Computed values

- Ti₂MoPd (No. 123): HSE06 lowest optical phonon at the zone centre (negative if imaginary) 101.5 cm⁻¹